First-principles data

1. MoSi2 [I4/mmm], Mg on Mo's site at the stacking fault on (110), with a shift of 1/4[1-11]: RPBE on r2SCAN geometries (remark: not checked against measurements) segregation energy (on the site nearest the fault plane, negative if bound) 0.227 eV, segregation energy (on the lowest site near the fault, negative if bound) -0.146 eV
2. Co [P6_3/mmc, #194]: DFT (PBEsol) (remark: not checked against measurements) bulk ballistic conductance per area at 300 K (along [11-20]) 1.12 ×10¹⁵ S/m²
3. HCHO adsorbed on Si-terminated ZrSi2(021) (axes c < a < b): RPBE//rev-vdW-DF2 (remark: the same calculation in rev-vdW-DF2 missed its lab check) adsorption energy (negative if bound) -1.25 eV, formation energy (against CH4(g), H2O(g) and H2(g)) 1.12 eV
4. hexagonal NbSi2, r2SCAN structure: HSE06 + Boltzmann transport with a constant mean free path (remark: not checked against measurements) transverse orbital magnetoresistance Δρ/ρ (averaged over three axes, with field times mean free path at 100 T nm) 0.57 %, transverse orbital magnetoresistance Δρ/ρ (averaged over three axes, with field times mean free path at 1000 T nm) 26 %, longitudinal orbital magnetoresistance Δρ/ρ (averaged over three axes, with field times mean free path at 100 T nm) 0.43 %, longitudinal orbital magnetoresistance Δρ/ρ (averaged over three axes, with field times mean free path at 1000 T nm) 18 %
5. a-TiO2 with an OH site density of 4.1 sites/nm², reaction C5H13O3Si* + H2O → C5H14O3Si + OH* at a full inhibitor layer of trimethoxy(propyl)silane (bound by Si(nPr)(OMe)3 + H* → SiC5H13O2* + CH4O; 2.0 per nm²), 1.46 nm² cell, gas at 10 Pa: transition-state theory on optB88-vdW//r2SCAN+rVV10 (remark: r2SCAN+rVV10 missed its lab check on layers' densities and losses; one patch of a glass that a learned potential made; the loss may only thin the layer; the reference surface relaxed to a lower form; with estimated vibrations) log10 of the net rate per site in s⁻¹, ignoring competing reactions (150 °C) -10.0, log10 of the net rate per site in s⁻¹, ignoring competing reactions (250 °C) -6.6, log10 of the net rate per site in s⁻¹, ignoring competing reactions (350 °C) -4.4, log10 of the net rate per site in s⁻¹, ignoring competing reactions (450 °C) -2.8
6. bare Ru(0001), Ru atom (bonded to 8 C, and to 3 Ru of the surface) of intact adsorbed RuCp2, coverage 0.99 per nm²: PBEsol ΔSCF on r2SCAN+rVV10 geometries (remark: its lab check passed, but had no case like this; partly dissociated, with a bond stretched by over 18%; at best metastable, as a reacted form is lower; less sure for a transition metal in a compound) core-level Ru 3d5/2 binding energy (from the Fermi level, calibrated to one measured line) 279.93 eV, core-level Ru 3d5/2 binding-energy shift (relative to the substrate's own line) -0.06 eV
7. the aqueous cleavage of the Si-N bond of Si(NH2)(OH)2-N(SiH3)2 (a cluster model of silicon nitride) by HF, 3 further explicit waters, etchant at 1 mol/L, associative path: PBE0-D3(BJ)/SMD//B3LYP-D4 (remark: this method missed its lab check; in ωB97M-V/SMD it lies below a neighboring minimum, so is no barrier from that side) Gibbs energy of the second transition state relative to the separated reactants (H transfer, 25 °C) 33.6 kJ/mol, Gibbs energy of the third transition state relative to the separated reactants (2 H transfers, 25 °C) 37.6 kJ/mol
8. an isolated pair of neutral Rh and Re atoms, lowest electronic state found, spin-unrestricted: scalar-relativistic r2SCAN net number of unpaired spins (0.4 Å apart) 4, net number of unpaired spins (0.45 Å apart) 4, net number of unpaired spins (0.5 Å apart) 4, net number of unpaired spins (0.6 Å apart) 6, net number of unpaired spins (0.7 Å apart) 6, net number of unpaired spins (0.9 Å apart) 4
9. 4H-SiC [P6_3mc, #186], Pd substituting for Si, on the hexagonal site of Si, net spin 2 μB at charge 0 and 3 μB at charge -1: r2SCAN meta-GGA (remark: such values missed their lab check) relaxation energy (charge 0, from the geometry of charge -1) 0.24 eV, Huang Rhys factor (charge 0, from the geometry of charge -1) 3.4, effective phonon energy (charge 0, along the 0/-1 configuration coordinate) 59 meV, relaxation energy (charge -1, from the geometry of charge 0) 0.26 eV, Huang Rhys factor (charge -1, from the geometry of charge 0) 3.5, effective phonon energy (charge -1, along the 0/-1 configuration coordinate) 63 meV
10. carbon-bridged OSG (SiCOH) with bridging CH2:O = 1:3 (model Si32C16O48H32), one CO molecule, at one cell's bottleneck, in a ring of 12 Si, 3 C and 9 O atoms, centred 1.73 Å from the nearest atom of the undisturbed glass, closest contact C to H 2.29 Å: transition-state theory on r2SCAN+rVV10 (remark: not checked against measurements; the glass is a bond-switching model; uncertain by an order of magnitude or more; a real film may be far more permeable) log10 of the permeability in mol/(m s Pa) (that cell's, dilute gas, 25 °C) -17.8, log10 of the permeability in mol/(m s Pa) (that cell's, dilute gas, 200 °C) -16.6, log10 of the permeability in mol/(m s Pa) (that cell's, dilute gas, 400 °C) -16.0
11. Hf2Be17 [R-3m, #166], r2SCAN structure: LAK + Boltzmann transport with a constant mean free path (remark: not checked against measurements) transverse orbital magnetoresistance Δρ/ρ (averaged over three axes, with field times mean free path at 100 T nm) 3.1 %, transverse orbital magnetoresistance Δρ/ρ (averaged over three axes, with field times mean free path at 1000 T nm) 63 %, longitudinal orbital magnetoresistance Δρ/ρ (averaged over three axes, with field times mean free path at 100 T nm) 1.7 %, longitudinal orbital magnetoresistance Δρ/ρ (averaged over three axes, with field times mean free path at 1000 T nm) 29 %
12. α-cristobalite SiO2(101) surface with 4.9 Cl atoms per nm², surface O atom (bonded to 2 Si; 2.9 Å below the surface's top heavy atom; one of 8 alike): r2SCAN ΔSCF on r2SCAN+rVV10 geometries (remark: its lab check passed, but had no case like this) core-level O 1s binding energy (from the vacuum level, calibrated to one measured line) 538.46 eV
13. gaseous BCl(NH3)⁺, doublet, cation of: amminechloroboron: ωB97X-D3(BJ) zero-point energy 1.183 eV, lowest harmonic wavenumber 39 cm-1, highest harmonic wavenumber 3472 cm-1
14. amorphous In-Ga-Zn-O (In:Ga:Zn = 1:3:2), In atom (bonded to 5 O; 3.58 Å from the defect) at interstitial H (charge -1; as H on metal; nearest metals Zn at 1.7 Å, In at 1.8 Å, Ga at 2.8 Å, In at 3.2 Å and Zn at 3.2 Å): r2SCAN meta-GGA (remark: not checked against measurements; a learned potential made the glass; the structure isn't a minimum in HSE06; usually not the lowest form at this charge; without the cell's charged background, about 0.2 eV higher per unit of positive charge; with the core hole its sign may differ) initial-state In 1s binding-energy shift (relative to its element's mean in the defect-free film) -0.72 eV, initial-state In 1s binding-energy shift (relative to the same atom without the defect) -0.15 eV
15. the aqueous cleavage of the B-O bond of B(OH)2-OSi(OH)3 (a cluster model of borosilicate glass) by water (helped by acetic acid), 3 further explicit waters, etchant at 1 mol/L, associative path: B3LYP-D4/C-PCM (remark: this method missed its lab check) Gibbs energy rise at 25 °C (between the two points that set ωB97M-V's barrier) 35.7 kJ/mol
16. grain-boundary diffusion of Ni vacancies along the Σ3 (111)[1-10] symmetric tilt boundary of CsCl-type NiAl: DFT (PBEsol) (remark: not checked against measurements) migration barrier (along [1-10]) 2.20 eV, migration barrier (along [11-2]) 2.20 eV, migration barrier in the easiest direction minus the bulk's -0.44 eV, migration barrier in the easiest direction minus the bulk's, plus the segregation energy -0.63 eV